Crystal	Space group	System	Functional	Remark	Result
wurtzite Al0.67Sc0.33N with 8.33% Ca and 8.33% Ti on the cation sublattice	-	no applied stress, one SQS realization with cell contents Al24Sc16Ti4Ca4N48, uniformly poled (one domain)	r2SCAN+rVV10	not checked against measurements; functionals disagree widely	stress-form piezoelectric constant (e33) 2.92 C m⁻²
the reactant complex of the gas-phase abstraction Ni(tmeda)Cl2 + Cl → Ni(CH3N(CH3)CH2CHN(CH3)CH3)Cl2 + HCl	-	doublet; tmeda: tetramethylethylenediamine	ωB97M-V//ωB97X-D3(BJ)	not checked against measurements; spin-contaminated	enthalpy minus the summed enthalpies of the isolated reactants, all at 298 K -76.6 kJ/mol
monoclinic ZrO2	P21/c	Al on Zr's site next to Ge on Zr's site, charge -1, atom: Ge with 5 O at 1.83 to 1.95 Å, part of the defect	r2SCAN	-	ground-state Bader charge of Ge 2.45 e
monoclinic (P21/c) HfO2 with Gd on 12.5% of the cation sites and F on 6.25% of the anion sites	-	stress-free, one quasi-random Hf28Gd4O60F4 cell	r2SCAN+rVV10	-	theoretical density 9.776 g/cm^3; ω_eff of the polar phonons 334 cm-1
amorphous indium-gallium oxide (3:1 In:Ga)	-	O atom (bonded to 2 In and 1 Ga; 3.39 Å from the defect) at interstitial H (charge -1; as a hydroxyl; nearest metals In at 2.6 Å, In at 2.6 Å, In at 3.0 Å, In at 3.0 Å and Ga at 3.2 Å)	LAK on r2SCAN geometries	such values missed their lab check; a learned potential made the glass; it may ionize in a larger cell; metals trap two of the electrons, and in HSE06 such forms are almost never as stable as charge +1; includes a lasting rearrangement of the glass	NQCC C_Q for ¹⁷O 5.31 MHz
monoclinic HfO2	P2_1/c, #14	Nb–vacancy complex (Nb_Hf–V_O), charge +2, spin 1/2, on the O site with 3 Hf at a mean 2.08 Å, about C1 symmetry, nucleus: O with 1 Nb at 2.02 Å and 3 Hf at 2.17 to 2.30 Å, 2.02 Å from the atom with the most spin	HSE06	-	smallest-magnitude principal value of the ¹⁷O hyperfine tensor -4.88 MHz; intermediate-magnitude principal value of the ¹⁷O hyperfine tensor -4.92 MHz; ¹⁷O principal hyperfine coupling constant (largest in magnitude) -15.4 MHz; core correction A_1c to the ¹⁷O Fermi-contact hyperfine coupling 1.50 MHz
GaN	-	As–Li complex (As_N–Li_Ga), charge +1, spin 1/2, about C1 symmetry, nucleus: Li with 3 N at 1.89 to 2.06 Å, 1 As at 2.32 Å and 3 Ga at 2.41 to 2.58 Å, part of the defect, 2.32 Å from the atom with the most spin	HSE06	a lower, rearranged state exists	A(⁷Li) principal value (smallest in magnitude) 3.26 MHz; A(⁷Li) principal value (middle in magnitude) 5.24 MHz; ⁷Li A-tensor eigenvalue with the largest absolute value 6.34 MHz
a free-standing (101) film of 6 cation layers cut from tetragonal (P42/nmc) ZrO2	-	indexed on a 3.6 × 3.6 × 5.2 Å cell, with 2 H2O taken up on each face, doped with 1 Al for Zr and 1 interstitial H per 45 Å² cell, dopants in the second cation layer	r2SCAN on r2SCAN+rVV10 geometries	the same calculation in r2SCAN+rVV10 missed its lab check; the doped film is only metastable with the dopants in the middle	dopant site energy relative to the mid-film position (negative = more stable) -0.552 eV per Al
TaN	P-62m, #189	Ga_i migration	r2SCAN	-	QTAIM (Bader) net atomic charge of Ga at the saddle point 0.32 e; local magnetic moment on Ga in the transition state 0 Bohr magnetons; V_rel (saddle point) 18.7 Å3; shortest Ga–N separation in the transition-state geometry 1.84 Å; shortest Ga–Ta separation in the transition-state geometry 2.22 Å
polar orthorhombic ZrO2 (space group 29) with a cation-site Ce fraction of 6.25%	-	Zr30Ce2O64 SQS (one configuration), (111) film strained biaxially by +1%, collective polarization reversal, o-t-o path	PBEsol	not checked against measurements	polarization switching barrier 27.4 meV per formula unit; energy difference between the reversed and initial states at fixed dopant positions 0.0 meV per formula unit; P_s along c (ΔP/2) 49.0 μC/cm2
rutile SnO2	-	substitutional Cu impurity at the Sn site (Cu_Sn), total magnetic moment 3 μB for q = 0 and 2 μB for q = -1	HSE06	the spin is unsure	mass-weighted displacement ΔQ between charge states 0 and -1 2.65 amu^½ Å; largest single-atom relaxation between charge states 0 and -1 0.14 Å
gas-phase dissociative electron attachment e⁻ + YCl2(OtBu) → YCl2 + OtBu⁻	-	-	B2GP-PLYP-D3(BJ)//ωB97X-D3(BJ)	not checked against measurements	thermodynamic threshold (T = 0 K) 3.38 eV